DFT results

NaCaLuF6 (P3, trigonal) was studied in PET-MAD-S 1.6 (machine-learned potential), where its incompressibility equals 87 GPa.

Within r2SCAN, Ta6Pd7 (R-3m, rhombohedral) is found to have an incompressibility of 222 GPa.